First-principles data

reaction 1/2 [RhCl(CO)2]2(g) + 1/2 SiH4(g) → Rh(s) + 1/2 SiCl2(g) + 2 CO(g) + H2(g); r2SCAN+rVV10//rev-vdW-DF2 (remark: this method missed its lab check, putting depositions too far uphill); electronic energy of reaction: 1.79 eV; Gibbs reaction energy at 200 °C, all gases at 1 bar each: -0.01 eV; Gibbs reaction energy at 300 °C, all gases at 1 bar each: -0.35 eV; Gibbs reaction energy at 400 °C, all gases at 1 bar each: -0.69 eV
Mo(s) formation from MoF6(g) and 3 CH3OH(g) with 3 HCHO(g) and 6 HF(g) as by-products; r2SCAN+rVV10//rev-vdW-DF2 (remark: this method missed its lab check, putting depositions too far uphill); electronic energy of reaction: 5.54 eV; Gibbs reaction energy at 200 °C, all gases at 1 bar each: 1.76 eV; Gibbs reaction energy at 300 °C, all gases at 1 bar each: 1.07 eV; Gibbs reaction energy at 400 °C, all gases at 1 bar each: 0.37 eV
the reaction RuF5(g) + 5/2 SiH(CH3)3(g) → Ru(s) + 5/2 SiF(CH3)3(g) + 5/2 HF(g); r2SCAN+rVV10//rev-vdW-DF2 (remark: this method missed its lab check, putting depositions too far uphill); electronic energy of reaction: -7.72 eV; Gibbs reaction energy at 200 °C, all gases at 1 bar each: -8.39 eV; Gibbs reaction energy at 300 °C, all gases at 1 bar each: -8.55 eV; Gibbs reaction energy at 400 °C, all gases at 1 bar each: -8.72 eV
reaction Ir(acac)3(g) + 5/8 chd(g) → Ir(s) + 9/8 C6H6(g) + 29/8 CH3CHO(g) + 19/8 CH2CO(g), acac: acetylacetonate, chd: 1,3-cyclohexadiene; RPBE//rev-vdW-DF2 (remark: this method missed its lab check, putting depositions too far uphill); electronic energy of reaction: 2.30 eV; Gibbs reaction energy at 200 °C, all gases at 1 bar each: -2.89 eV; Gibbs reaction energy at 300 °C, all gases at 1 bar each: -3.85 eV; Gibbs reaction energy at 400 °C, all gases at 1 bar each: -4.80 eV
reaction 2 Ru(dmbd)(CO)3(g) + 3 SiH3N(CH3)2(g) → Ru2Si3(s) + 3 CH3NCH2(g) + 6 C2H2(g) + 6 CO(g) + 10 H2(g), dmbd: 2,3-dimethylbutadiene; r2SCAN+rVV10//rev-vdW-DF2 (remark: this method missed its lab check, putting depositions too far uphill); electronic energy of reaction: 23.82 eV; Gibbs reaction energy at 200 °C, all gases at 1 bar each: 8.26 eV; Gibbs reaction energy at 300 °C, all gases at 1 bar each: 5.52 eV; Gibbs reaction energy at 400 °C, all gases at 1 bar each: 2.77 eV
reaction Pt(acac)2(g) + 3 SiH2Cl2(g) → PtSi(s) + 2 CH3C(O)CHCCH2(g) + 2 SiCl2(g) + H2(g) + 2 HCl(g) + 2 H2O(g), acac: acetylacetonate; RPBE//rev-vdW-DF2 (remark: this method missed its lab check, putting depositions too far uphill); electronic energy of reaction: 4.57 eV; Gibbs reaction energy at 200 °C, all gases at 1 bar each: 0.40 eV; Gibbs reaction energy at 300 °C, all gases at 1 bar each: -0.41 eV; Gibbs reaction energy at 400 °C, all gases at 1 bar each: -1.21 eV
reaction Ta((CH3)3CN)(N(CH3)2)3(g) + 2 SiHCl3(g) → TaSi2(s) + CH3C(CH2)CH3(g) + 2 CH3NCH2(g) + 2 HCN(g) + 3/2 H2(g) + 6 HCl(g); RPBE//rev-vdW-DF2 (remark: this method missed its lab check, putting depositions too far uphill); electronic energy of reaction: 9.72 eV; Gibbs reaction energy at 200 °C, all gases at 1 bar each: 2.13 eV; Gibbs reaction energy at 300 °C, all gases at 1 bar each: 0.78 eV; Gibbs reaction energy at 400 °C, all gases at 1 bar each: -0.58 eV
reaction 2 MoOCl4(g) + 7 SiH2I2(g) → MoSi2(s) + MoO2Cl2(g) + 3/2 SiCl4(g) + 7/2 SiI4(g) + 7 H2(g); r2SCAN+rVV10//rev-vdW-DF2 (remark: this method missed its lab check, putting depositions too far uphill); electronic energy of reaction: -5.58 eV; Gibbs reaction energy at 200 °C, all gases at 1 bar each: -7.10 eV; Gibbs reaction energy at 300 °C, all gases at 1 bar each: -7.37 eV; Gibbs reaction energy at 400 °C, all gases at 1 bar each: -7.65 eV
reaction NiCp2(g) + 6 SiH2Cl2(g) → NiSi2(s) + 2 CpH(g) + 4 SiHCl3(g) + 3 H2(g); optB88-vdW//rev-vdW-DF2 (remark: this method missed its lab check, putting depositions too far uphill); electronic energy of reaction: -2.15 eV; Gibbs reaction energy at 200 °C, all gases at 1 bar each: -2.96 eV; Gibbs reaction energy at 300 °C, all gases at 1 bar each: -3.12 eV; Gibbs reaction energy at 400 °C, all gases at 1 bar each: -3.29 eV